{"compound": "zinc-blende indium phosphide", "system": "bismuth-for-indium substitution, μi = μi(pure element) for every species", "method": "r2SCAN+rVV10 with HSE06 band edges", "remark": "not checked against measurements", "formation energy with Fermi level in mid gap [eV]": 2.06, "most stable charge with Fermi level in mid gap [e]": 1}
{"compound": "amorphous SiO2 surface with an OH density of 4.1 nm⁻²", "system": "reaction C4H11O3Si* + H* → Si(nBu)(OH)3 at a full inhibitor layer of butyltrihydroxysilane (bound by Si(nBu)(OH)3 + H* → SiC4H11O2* + H2O; 2.8 per nm²), lateral cell area: 1.45 nm²", "method": "transition-state theory on optB88-vdW//r2SCAN+rVV10", "remark": "r2SCAN+rVV10 missed its lab check on layers' densities and losses; a higher saddle may lie on the way; one patch of a glass that a learned potential made; the saddle covers only part of the step; the slab has a lower form", "Arrhenius activation energy of the forward reaction (250 °C) [eV]": 1.65, "log10 of the rate constant of the forward reaction in s⁻¹ (250 °C)": -2.0, "log10 of the reverse rate constant in s⁻¹ (250 °C)": 10.3}
{"compound": "Rh", "space_group": "Fm-3m", "system": "interstitial He, under 1 bar of He, if no compound forms", "method": "r2SCAN", "remark": "not checked against measurements", "log10 of the solubility in He atoms per host atom (100 °C)": -74.8, "log10 of the solubility in He atoms per host atom (400 °C)": -43.8, "log10 of the solubility in He atoms per host atom (800 °C)": -29.4}
{"compound": "the reaction Ni(EtCp)* + H* → Ni* + EtCpH* on Ni-terminated δ-Ni2Si(100) (axes b < a < c)", "system": "EtCpH: 1-ethylcyclopentadiene", "method": "r2SCAN+rVV10//rev-vdW-DF2", "remark": "this method puts whole depositions too far uphill", "reaction energy (each species adsorbed separately) [eV]": 0.30}
{"compound": "rutile (titanium dioxide)", "system": "hydrogen interstitial defect complexed with a hydrogen interstitial defect, charge +2, C1 symmetry, atom: the other of the defect's two H, with 1 O and 1 Ti as neighbours", "method": "r2SCAN", "remark": "the perfect host has unstable modes in r2SCAN", "on-site force constant (stiffest axis, with all other atoms held) [eV/Å²]": 43.1, "on-site force constant (middle axis, with all other atoms held) [eV/Å²]": 4.06, "on-site force constant (softest axis, with all other atoms held) [eV/Å²]": 1.99, "harmonic zero-point energy with H less that with D [meV]": 92}
{"compound": "Ga2O3 in the amorphous state", "system": "O atom (bonded to 3 Ga; 3.56 Å from the defect) (the higher in coupling of 2 such) at an O vacancy holding two H (charge 0; as two H on metals; the missing O was bonded to 3 Ga; nearest metals Ga at 1.8 Å, Ga at 1.8 Å, Ga at 2.5 Å, Ga at 3.1 Å and Ga at 3.5 Å)", "method": "r2SCAN", "remark": "such values missed their lab check; a learned potential made the glass", "quadrupole coupling C_Q of ¹⁷O [MHz]": 5.96, "field-gradient asymmetry η": 0.09}
{"compound": "bixbyite indium oxide", "space_group": "Ia-3", "system": "vanadium-for-indium substitution, In sublattice position coordinated by 6 O atoms, mean separation 2.19 Å, total spin magnetization 0 μB (charge state +2), 1 μB (charge state +1)", "method": "HSE06", "mass-weighted displacement ΔQ between the charge states (+2/+1) [amu^½ Å]": 2.46, "largest displacement of an atom between the charge states (+2/+1) [Å]": 0.13}
{"compound": "InGaZnO4 (IGZO)", "space_group": "P2/m", "system": "indium antisite on the gallium site, Ga and Zn ordered in rows, charge 0, atom: O with 4 In at 2.08 to 2.22 Å, 2.1 Å from the defect", "method": "r2SCAN ΔSCF", "remark": "such values missed their lab check", "core-level O 1s binding-energy shift (relative to the same site in the perfect crystal) [eV]": 0.07, "core-level O 1s binding-energy shift (relative to the mean over O's sites in the perfect crystal) [eV]": -0.03, "initial-state part of the O 1s shift (relative to the same site in the perfect crystal) [eV]": 0.11, "final-state (screening) part of the O 1s shift (relative to the same site in the perfect crystal) [eV]": -0.04}
{"compound": "the Lu adatom on Lu-terminated C15 Al2Lu(100)", "system": "ideal cut, lowest-energy termination", "method": "RPBE + transition-state theory with r2SCAN vibrations", "remark": "the same calculation in r2SCAN missed its lab check on pure metals' adatoms; its lowest form is Lu on Al's site plus Al adatom; this ideal face wouldn't be stable in equilibrium", "log10 of the defect's own diffusion coefficient in cm²/s at 300 °C (along the slower of two perpendicular surface axes)": -12.8, "log10 of the surface mass-transport diffusivity δD in cm³/s at 100 °C (along the slower of two perpendicular surface axes, stoichiometric crystal)": -31.9, "log10 of the surface mass-transport diffusivity δD in cm³/s at 300 °C (along the slower of two perpendicular surface axes, stoichiometric crystal)": -24.2, "log10 of the surface mass-transport diffusivity δD in cm³/s at 400 °C (along the slower of two perpendicular surface axes, stoichiometric crystal)": -22.1}
{"compound": "gas-phase conversion of Ru(trimethylenemethane)(CO)2 to RuH(SiH3)(trimethylenemethane)(CO)2 by oxidative addition of SiH4", "system": "tmm: trimethylenemethane", "method": "r2SCAN-D4//ωB97X-D3(BJ)", "remark": "the same calculation in ωB97M-V missed its lab check on transition metals' reaction enthalpies; a species has a lower, rearranged form; the bond is only partly broken in the product", "reaction enthalpy at 298 K [kJ/mol]": -103.5}
{"compound": "bare Mo(110)", "system": "full inhibitor layer of acetylacetone (enol) (bound by Hacac → C5H7O2* + ½ H2), 1.54 nm² cell, 3.3 molecules per nm²", "method": "rev-vdW-DF2//r2SCAN+rVV10", "remark": "r2SCAN+rVV10 missed its lab check on layers' densities and losses; this form may be reached only by further steps", "mean reaction energy per molecule [eV]": -2.48, "reaction energy of putting back the most weakly held molecule [eV]": -1.25}
{"compound": "step Ru(CH2CHCHCH2)* + O* ⟶ CH2CHCHCH2O* + Ru* on the Ru(0001) slab", "method": "r2SCAN+rVV10//rev-vdW-DF2", "remark": "the same calculation in rev-vdW-DF2 missed its lab check", "activation barrier from the separately adsorbed reactants [eV]": 2.38}
{"compound": "bare (-111) surface of monoclinic HfO2", "system": "reaction SiMe3(NMe2) → SiMe3* + NMe2* (dissociative adsorption), 1.31 nm² slab cell", "method": "r2SCAN+rVV10", "remark": "not checked against measurements", "adsorption energy before reaction (negative if bound) [eV]": -1.40, "reaction energy (from the separated reactants to the product) [eV]": -1.48, "reaction energy (from the separated reactants to the product, at the best site found) [eV]": -1.93}
{"compound": "β-Si3N4(0001) (F: 6.0 nm⁻², NH: 6.0 nm⁻²)", "system": "etch step (*N)2SiF2 + HF(g) → (*N)SiF3 + *NH (HF breaking the Si-N back bond; once the site has reacted with 1 HF; the site also has a dative bond to *NH2), periodic slab with a lateral area of 1.50 nm²", "method": "HSE06-D3(BJ)//r2SCAN+rVV10 with a CCSD(T) cluster correction", "remark": "not checked against measurements; other bonds change too", "reaction energy (from the separated reactants to the product) [eV]": -1.60}
{"compound": "Ni substituting for Si at the asymmetric 104° grain boundary (2 -3 5)/(-1 0 -1) in MnP-type NiSi", "system": "most stable configuration found, antisite areal density 3.16 nm⁻²", "method": "PBEsol + Landauer transport", "remark": "the same calculation in r2SCAN missed its lab check on pure metals' clean boundaries; includes any change in the boundary's own structure; a lower structure may exist; may not be converged", "specific resistance added to the clean boundary's [fΩ m²]": -0.095}
{"compound": "gas-phase dissociative electron attachment e⁻ + GaH(NMe2) → Ga(NMe2) + H⁻", "method": "B2GP-PLYP-D3(BJ)//ωB97X-D3(BJ)", "remark": "not checked against measurements", "thermochemical threshold energy at 0 K [eV]": 0.74}
{"compound": "monoclinic HfO2, space group P21/c, with Ce substituted on 6.25% of the cation sublattice", "system": "film constrained in plane to the (001) net of the polar phase, biaxially strained by -3%, own lowest-energy orientation, alloy modeled by one Hf30Ce2O64 SQS", "method": "r2SCAN", "remark": "not checked against measurements", "energy relative to the polar Pca21 film [meV per formula unit]": -36.2}
{"compound": "rs-AlN with 66.7 cation% Ga", "system": "σ = 0, single SQS configuration, Ga32Al16N48", "method": "r2SCAN+rVV10", "remark": "the same calculation in HSE06 missed its lab check", "calculated band gap (counting any defect levels) [eV]": 2.1}
{"compound": "gas-phase protolysis Rh(C2H4)2(acac) + HCOOH → Rh(C2H4)2(HCOO) + Hacac", "system": "Hacac: acetylacetone (enol), acac: acetylacetonate", "method": "ωB97X-D3(BJ)", "reaction entropy at 298 K and 1 bar [J/(mol K)]": 28.1, "zero-point contribution to the reaction enthalpy [kJ/mol]": -2.2}
{"compound": "Pt(111) with adsorbed C2H6 and no other surface species or termination layer", "system": "molecular adsorption, coverage 0.94 nm⁻²", "method": "rev-vdW-DF2", "remark": "the same calculation in r2SCAN+rVV10 missed its lab check", "adsorption energy (negative if bound) [eV]": -0.29}
{"compound": "bare (110)-oriented tungsten surface", "system": "Si atom (in Cl2Si; bonded to 2 Cl, and to 4 W of the surface) of reacted Si2Cl6 (split into ClSi (on W), Cl2Si (on W) and 3 × Cl (on W)), coverage = 0.88/nm2", "method": "r2SCAN+rVV10", "remark": "other products may be lower", "shortest bond length Si-Cl [Å]": 2.07, "longest bond length Si-Cl [Å]": 2.30, "shortest bond length Si-W (to the surface) [Å]": 2.44, "longest bond length Si-W (to the surface) [Å]": 2.98, "height above the adsorbate-free surface's top heavy atom [Å]": 1.9}
{"compound": "reaction Ti(N(CH3)2)* → Ti* + N(CH3)2* on N/Ti-terminated TiN(100)", "method": "rev-vdW-DF2", "remark": "this method puts whole depositions too far uphill", "reaction energy (each species adsorbed separately) [eV]": 1.16}
{"compound": "gaseous SbMe2(SMe)", "system": "name: (methanethiolato)dimethylantimony", "method": "ωB97X-D3(BJ)", "Sb-C distance (center to ligand) [Å]": 2.136, "Sb-S distance [Å]": 2.397, "C-Sb-C angle [degrees]": 94, "smallest C-Sb-S angle [degrees]": 94, "largest C-Sb-S angle [degrees]": 97}
{"compound": "diamond cubic Si", "space_group": "Fd-3m", "system": "S on Si's site next to a vacancy of Si, charge -1, spin 1/2, about Cs symmetry, nucleus: Si with 4 Si at 2.36 to 2.38 Å, 6.24 Å from the atom with the most spin, mean of 2 alike", "method": "HSE06", "remark": "sensitive to the k-mesh; rough, as it's sensitive to the k-mesh; the isotropic part lacks core polarization", "isotropic ²⁹Si hyperfine coupling a [MHz]": -14.5, "axial ²⁹Si hyperfine coupling b (A∥ = a + 2b) [MHz]": -1.92}
{"compound": "corundum (alumina)", "system": "aluminum vacancy complexed with a hydrogen interstitial defect, charge 0, spin 1, about C1 symmetry, nucleus: Al with 6 O at 1.83 to 1.96 Å, 1.87 Å from the atom with the most spin", "method": "PBEsol on HSE06 geometries", "remark": "the ground state is unsure", "quadrupole coupling eQVzz/h of ²⁷Al [MHz]": -2.08, "net spin on the atom (in its Voronoi cell) [electrons]": -0.004}
{"compound": "Pca2₁ HfO2 with 6.25% La on cation sites, compensated by vacancies on 1.56% of O sites", "system": "(111) film with εxx = εyy = -1% in the film plane, one quasirandom Hf30La2O63 supercell, monodomain, index 1 for the long axis, index 3 for the polarization direction relative to fluorite", "method": "r2SCAN+rVV10", "clamped-ion piezoelectric constant e33 [C/m²]": 0.59, "internal-strain part of the piezoelectric constant e33 [C/m²]": -2.14, "clamped-ion elastic constant C33 [GPa]": 447}
{"compound": "individual Ta adatom at the Cu(111) B-step with triangular microfacets", "method": "transition-state theory on RPBE with r2SCAN+rVV10's prefactor", "remark": "the same calculation in r2SCAN+rVV10 missed its lab check on barriers; the adatom is metastable, as it's lower once it enters or rearranges the surface; functionals disagree on its spin", "rate per path of hopping along the step's foot (25 °C) [s⁻¹]": 1.5e+07, "rate per path of hopping along the step's foot (100 °C) [s⁻¹]": 1.6e+08, "rate per path of hopping along the step's foot (250 °C) [s⁻¹]": 2.4e+09, "rate per path of hopping along the step's foot (400 °C) [s⁻¹]": 1.1e+10}
{"compound": "the gas-phase dissociation SiH2Cl⁺ → SiH2 + Cl⁺", "method": "ωB97M-V//ωB97X-D3(BJ)", "remark": "not checked against measurements", "dissociation energy at 0 K [eV]": 8.84}
{"compound": "Zn/Mo co-substituted wurtzite GaN with cation-site fractions of 12.5% Zn and 4.17% Mo", "system": "stress-free, single Ga40Zn6Mo2N48 special quasirandom structure, collective polarization reversal through the hexagonal-BN-like intermediate", "method": "LDA", "remark": "not checked against measurements", "switching barrier [meV per formula unit]": 359.2, "energy of the reversed state relative to the start, with the dopants left in place [meV per formula unit]": 5.3, "spontaneous polarization (half the charge switched along c) [μC/cm²]": 134.6}
{"compound": "saddle point on the gas-phase reaction path from SiCl(CH3)3 + SiH3NHSiH3 to Si(CH3)3(N(SiH3)2) + HCl", "system": "singlet path; second reactant: a molecular model of an imide bridge; surface modeled: silicon nitride", "method": "ωB97X-D3(BJ)", "H-Cl distance (forming bond) [Å]": 2.11, "H-Cl Mayer bond order (forming bond)": 0.12}
{"compound": "an adlayer of Me-amd on Sc/Si-terminated ScSi(010) (axes c < a < b)", "system": "1.6 nm² cell, Me-amd: N,N'-dimethylacetamidinate", "method": "RPBE//rev-vdW-DF2", "remark": "not checked against measurements; a forced packing, past saturation; the program warned about an electronic state; may be far too high, as forms that rebuild the surface were set aside", "mean formation energy per adsorbate (5.0 per nm², against CH4(g), NH3(g) and H2(g)) [eV]": 6.16}
{"compound": "anatase cell of 12 TiO2 units in which scandium replaces 2 of the titanium atoms and 1 oxygen atom is missing", "system": "relaxed to zero stress, lowest-energy configuration sampled, SG P1", "method": "DD-PBE0 on r2SCAN+rVV10 geometries", "remark": "not checked against measurements", "calculated band gap [eV]": 4.4}